Computed values

With HSE06 on r²SCAN geometries, we obtain for a Zn atom (bonded to 4 O; 2.57 Å from the defect) at interstitial H (charge +1; as a hydroxyl; nearest metals Zn at 2.4 Å, Zn at 2.6 Å, Zn at 2.6 Å, Zn at 2.8 Å and Zn at 2.9 Å) in a-InZnO (In:Zn = 1:5) (remark: such values missed their lab check; a learned potential made the glass; includes a lasting rearrangement of the glass) a C_Q(⁶⁷Zn) of -8.8 MHz. Calculations on CH3CHOH adsorbed on a (111) iridium surface already carrying 1.9 ethylcyclopentadienyl ligands per square nanometer (A = 1.61 nm²) with r²SCAN+rVV10//rev-vdW-DF2 (remark: the same calculation in rev-vdW-DF2 missed its lab check on clean surfaces; the clean surface's cell may differ in width) yield an adsorption energy difference from the bare surface (positive if weaker) of 0.26 eV. With DFT-r2SCAN, we obtain for layered hexagonal (held flat) GaN with Mg on 4.17% of the cation sites and Ge on 4.17% of the cation sites (stress-free, one quasi-random Ga44Mg2Ge2N48 cell) (remark: not checked against measurements) a unit-cell edge length a of 3.310 angstrom and a lattice parameter c of 4.717 angstrom. Calculations on the reaction Ni* + CH3COOH(g) → Ni(CH3COO)* + 0.5 H2(g) at the added Ni atom (originally bonded to 3 Ni) on adatom-bearing Ni(111) (cell area 1.30 nm²) with rev-vdW-DF2//r²SCAN+rVV10 (remark: not checked against measurements) yield an energy of reaction for ligand uptake of -1.28 eV. With LAK on r²SCAN geometries, we obtain for a Ga atom (bonded to 4 O; 3.22 Å from the defect) at an O vacancy (charge +2; the missing O was bonded to 1 In and 2 Ga; nearest metals Ga at 1.9 Å, In at 2.2 Å, Ga at 2.3 Å, Ga at 3.2 Å and Ga at 3.3 Å) in amorphous In-Ga oxide (In:Ga = 1:5) (remark: such values missed their lab check; a learned potential made the glass) a NQCC C_Q for Ga-71 of -7.7 MHz. With transition-state theory with Eckart tunneling on PW6B95-D3(BJ)//ωB97X-D3(BJ), we obtain for the gas-phase formation of Hf(OH)4 and HF from Hf(OH)3F and H2O by protonolysis (remark: the same calculation in ωB97M-V missed its lab check on rates) a log10 k at 100 °C (high-pressure limit, k in cm³ molecule⁻¹ s⁻¹) of -16.8, a log10 k at 200 °C (high-pressure limit, k in cm³ molecule⁻¹ s⁻¹) of -15.5, a log10 k at 300 °C (high-pressure limit, k in cm³ molecule⁻¹ s⁻¹) of -15.0 and a log10 k at 400 °C (high-pressure limit, k in cm³ molecule⁻¹ s⁻¹) of -14.6. Calculations on a single Na adatom on Si(111), with one F on each top Si atom with r²SCAN+rVV10 (remark: may depend on the cell and k-mesh; an idealized termination) yield a shortest interatomic distance to F at the equilibrium adsorption site (lowest in energy) of 2.24 angstrom, a height above the topmost atom of the clean surface at the most stable adsorption site of 0.92 angstrom and a size of the adatom's Hirshfeld spin moment at its lowest-energy binding site of 0.00 Bohr magnetons. Calculations on the band of the bend of OH bonded to Al, Ga and In (the higher in wavenumber of 2 such; one mode per cell) at the reacting site after the step O-H* + O-AlMe2* → (O)2AlMe* + CH4 (earlier: AlMe3 monomer binds at O-H and loses Me as CH4) on a-InGaZnO4 surface at a coverage of 6.9 OH/nm² (simulation cell of 1.2 nm²) with rev-vdW-DF2 (remark: not checked against measurements; one small patch, and a learned potential made the glass; the product may have lower forms) yield an out-of-plane IR intensity per cell of 15 km/mol. With ωB97M-V/C-PCM//B3LYP-D4, we obtain for the aqueous cleavage of the Si-As bond of SiF3-AsH2 (a cluster model of arsenic-doped silicon) by HF (3 additional explicit H₂O, etchant at 1 mol L⁻¹, associative reaction path) (remark: this method missed its lab check) a ΔG‡ at 25 °C (maximum rise in G from the reactants or any prior minimum) of 59.1 kJ/mol and a log10 of the reaction rate per bond in 1/s from the Eyring equation at 25 °C with 1 M etchant of 2.4. Calculations on randomly placed interstitial O atoms in ZrSi2 (space group Cmcm, #63) (5.9 defects per 100 lattice sites, static lattice, directionally averaged) with r²SCAN + Kubo-Greenwood on PBEsol geometries (remark: not checked against measurements) yield a residual electrical resistivity of 102 uOhm cm and a residual resistivity per unit defect concentration of 17 μΩ cm per % of sites. Calculations on the Al_Zr–W_Hf center in ordered Hf0.5Zr0.5O2 (space group Pc, #7) (polar orthorhombic phase, Hf and Zr in alternate (001) planes, charge 0, spin 1/2, about C1 symmetry, nucleus: Hf with 7 O at 2.03 to 2.35 Å, 3.51 Å from the atom with the most spin) with DD-PBE0 on HSE06 geometries yield a Voronoi atomic spin population ρ of 0.003 electrons. With harmonic transition-state theory on r²SCAN+rVV10//rev-vdW-DF2, we obtain for the loss of one H atom from a ligand of adsorbed Rh(acac)2 yielding Rh(CH3C(O)CHC(CH2)O)(acac)* and H* on Rh(100) (acac: acetylacetonate) (remark: the same calculation in rev-vdW-DF2 missed its lab check on barriers) a base-10 logarithm of the forward reaction rate constant in s⁻¹ at 200 °C of 10.1, a base-10 logarithm of the forward reaction rate constant in s⁻¹ at 300 °C of 10.6, a base-10 logarithm of the forward reaction rate constant in s⁻¹ at 400 °C of 10.9 and a log10 of the reverse reaction rate per site in s⁻¹ at unit coverages and 300 °C of 6.3.